trigonal La2O3(0001)/CaZn2P2(0001) was studied in r2SCAN+rVV10 with HSE06 band edges, where its valence offset (film less substrate) equals -3.07 eV and its conduction offset (film less substrate) equals 0.71 eV.
Within r2SCAN+rVV10 with HSE06 band edges, VIr3(100) on a Ba3TiS5(001) substrate (remark: this method failed a lab check: a barrier's change between two metals on one substrate) is found to have an electron barrier of 0.72 eV and a hole barrier of 1.49 eV.
Within r2SCAN+rVV10 with HSE06 band edges, BaMoO4(001)/KI(100) is found to have a valence offset (film less substrate) of -1.81 eV and a conduction offset (film less substrate) of -0.99 eV.
Within r2SCAN+rVV10 with HSE06 band edges, the RuAl(110)–ZrO2(110) (polar orthorhombic hafnia type) interface is found to have an electron barrier of 2.01 eV.
Within r2SCAN+rVV10, Pnma SrHfO3(010) on Im-3m Fe(100) (remark: this method missed its lab check) is found to have a static permittivity of the film along the normal of 28.4.
a-Si0.6Sr0.4O1.6 deposited on GaN was studied in r2SCAN (remark: a learned potential made the glass), where its insulator density equals 3.243 g/cm³ and its insulator's optical permittivity equals 2.508.
Within r2SCAN with HSE06 band edges, AlGaN2(0001) contacted by PdH (remark: this method failed its lab check) is found to have an electron barrier of 2.44 eV and a hole barrier of 1.74 eV.
a TiIr3(100)/Tb2O2Te(102) junction was studied in r2SCAN+rVV10 (remark: this method failed a lab check: work of separation), where its work of separation equals 1.93 J/m².
InP(110)/InGaAs2(100) [zincblende (110)] was studied in r2SCAN+rVV10 with dielectric-dependent hybrid r2SCAN band edges (remark: not checked against measurements), where its valence offset (film less substrate) equals -0.53 eV and its conduction offset (film less substrate) equals 0.42 eV.
the Ag(001)–rutile-structured SnO2(101) interface was studied in r2SCAN+rVV10, where its spacing equals 1.98 Å.
the Ir(111)–TiO2(101) (rutile type) interface was studied in r2SCAN+rVV10, where its spacing equals 1.75 Å.
Ta2N(10-10) on a ferroelectric orthorhombic HfO2(100) substrate was studied in r2SCAN+rVV10 with HSE06 band edges (remark: this method failed a lab check: a barrier's change between two metals on one substrate), where its electron barrier equals 1.80 eV and its hole barrier equals 4.24 eV.